Simulation summary

Q: What does r2SCAN give for ZnInF3 (space group Pm-3m)?
A: The crystal density is 5.64 g/cm³, the signed distance to the hull of all other phases (positive above) is 66 meV per atom and the energy of cohesion is 3.51 eV atom⁻¹.

Task: estimate the r2SCAN result for YBO₃ (space group R3̄c).
Answer: crystal density 4.13 g/cm³, signed distance to the hull of all other phases (positive above) 32 meV per atom and energy of cohesion 7.11 eV atom⁻¹

Task: estimate the r2SCAN result for the (112̄6) surface of β-TeO₃.
Answer: surface energy 1.34 J/m^2

Task: estimate the HSE06 result for Al₃AsS₃ (space group P3m1).
Answer: hole Fermi surface complexity factor (HSE06) 2.9, hole mass mh along the lowest-mass direction with the HSE06 hybrid functional 0.32 m_e, minimum vertical separation between the two highest valence bands near the VBM (HSE06) 0.21 eV, assured Nv*K* for holes (HSE06) 2.9 and assured HSE06 hole DOS effective mass 0.99 m_e